r2SCAN+rVV10 run on antimony(III) telluride (Sb2Te3) in R-3m, #166, tetradymite structure, uniaxial tension along [0001], other stresses relaxed finished: stiffness of the softest long-wavelength acoustic wave (at 8.8% tensile strain) = 2.2 GPa
PBEsol ΔSCF on r2SCAN geometries run on diamond cubic Si in Fd-3m, Se on Si's site next to Te on Si's site, charge +2, atom: Se with 3 Si at 2.40 Å, part of the defect (remark: such values missed their lab check, which had only other elements; one k-point can split like atoms by about 0.3 eV; less sure, as charge may have moved towards the hole) finished: core-level Se 3d binding-energy shift (relative to Se on Si's site at charge 0) = 0.32 eV
r2SCAN meta-GGA run on amorphous InZnO_x (In/Zn = 2/1), O atom (bonded to 3 In and 1 Zn; 2.25 Å from the defect) at interstitial H (charge -1; as H on metal; nearest metals In at 1.7 Å, Zn at 1.8 Å, In at 2.1 Å, In at 3.3 Å and In at 3.4 Å) (remark: such values missed their lab check; a learned potential made the glass; usually not the lowest form at this charge) finished: quadrupole coupling C_Q of ¹⁷O = 1.53 MHz, field-gradient asymmetry η = 0.66
LAK on r2SCAN geometries run on non-crystalline In–Ga–Zn oxide with [In]:[Ga]:[Zn] = 5:1:3, Zn atom (bonded to 6 O; to 5 O without the defect; 2.92 Å from the defect) at interstitial H (charge -1; as a hydroxyl; nearest metals Ga at 2.3 Å, Zn at 2.4 Å, In at 2.7 Å, Zn at 2.8 Å and In at 2.9 Å) (remark: such values missed their lab check; a learned potential made the glass; it may ionize in a larger cell; metals trap two of the electrons, and in HSE06 such forms are almost never as stable as charge +1; includes a lasting rearrangement of the glass) finished: quadrupole coupling C_Q of ⁶⁷Zn = 15.7 MHz